First-principles data

At the r2SCAN level, the Mg-Ta-Pt compound MgTaPt6 (space group P4/mmm, no. 123) shows a density of 18.57 g/cm³, an energy above competing phases of -34 meV/atom, a cohesive energy of 6.24 eV/atom and a states at Fermi level of 0.48 per eV per atom.
According to r2SCAN, Mg16OTe8S7 (101) (space group I-4, no. 82) (remark: may be polar) has a surface energy of 0.70 J/m².
At the HSE06 level, La17TmSc6O36 (space group P1) shows an energy of formation of -3.58 eV per atom.
At the r2SCAN level, the (001) surface of Ti8O9 (space group C2/m) shows a work function of 3.25 eV.
According to RPBE, a (10-4) slab of Ca6Zn2O (calcium zinc oxide) (space group P21/c, no. 14) has an adsorption energy of N by RPBE of -1.31 eV.
At the HSE06 level, ordered Ge0.125Si0.875 (space group P-43m, no. 215) (temperature: 300) shows a lattice thermal conductivity along c at 300 K by the Boltzmann equation in HSE06 of 70.88 W/(m K).
According to HSE06, Ag2MgSiSe4 (space group I-4) has a volume of 25.3 Å³ per atom.
According to HSE06, ordered PbSe0.25S0.75 (space group R-3m, no. 166) has a theoretical least direct gap of 0.85 eV and a theoretical band gap with spin-orbit coupling of 0.33 eV.